Q: What does B3LYP-D4/C-PCM with no outer waters give for aqueous [Ce(C2H7O7P2)(H2O)7]³⁺ (tricapped trigonal prismatic, singlet, ligand bound by 2 phosphoryl O, protonated at alcohol O and phosphoryl O ×3; ligand, in any protonation state: 1-hydroxyethane-1,1-diphosphonate)?
A: The highest normal-mode frequency (harmonic) is 3820 cm-1.

Q: What does B3LYP-D4/C-PCM with no outer waters give for aqueous [Pd(C2HO4)(H2O)3]⁺ (square planar, singlet, ligand bound by 1 carboxyl O, protonated at carboxyl O; ligand, in any protonation state: oxalate)?
A: The highest normal-mode frequency (harmonic) is 3770 cm-1.

Task: estimate the B3LYP-D4/C-PCM with no outer waters result for aqueous [Co(C5H7O2)(OH)(H2O)3]⁺ (octahedral, singlet, ligand bound by 2 carbonyl O; ligand, in any protonation state: acetylacetonate).
Answer: highest normal-mode frequency (harmonic) 3797 cm-1

Task: estimate the B3LYP-D4/C-PCM with no outer waters result for the [Ge(C$_{2}$O$_{4}$)$_{3}$]²⁻ anion in water (octahedral, singlet, ligand bound by 6 carboxyl O; ligand, in any protonation state: oxalate).
Answer: highest normal-mode frequency (harmonic) 1785 cm-1

Task: estimate the B3LYP-D4/C-PCM with no outer waters result for [TeO(H$_{3}$SiO$_{4}$)$_{2}$(OH)$_{3}$]⁻ dissolved in water (octahedral, singlet, ligand bound by 2 O, protonated at O ×6; ligand, in any protonation state: silicate).
Answer: highest normal-mode frequency (harmonic) 3817 cm-1

Task: estimate the B3LYP-D4/C-PCM with no outer waters result for aqueous-phase [Au(C$_{2}$H$_{8}$N$_{2}$)(OH)] (linear, singlet, ligand bound by 1 amine N; ligand, in any protonation state: ethylenediamine).
Answer: highest normal-mode frequency (harmonic) 3786 cm-1

Task: estimate the B3LYP-D4/C-PCM with no outer waters result for aqueous-phase [VO(HPO$_{4}$)(H$_{2}$O)$_{4}$] (distorted octahedral, doublet, ligand bound by 1 phosphoryl O, protonated at phosphoryl O; ligand, in any protonation state: phosphate).
Answer: highest normal-mode frequency (harmonic) 3809 cm-1

Task: estimate the B3LYP-D4/C-PCM with no outer waters result for aqueous-phase [Mg(C$_{5}$H$_{7}$O$_{2}$)(OH)(H$_{2}$O)$_{3}$] (octahedral, singlet, ligand bound by 2 carbonyl O; ligand, in any protonation state: acetylacetonate).
Answer: highest normal-mode frequency (harmonic) 3842 cm-1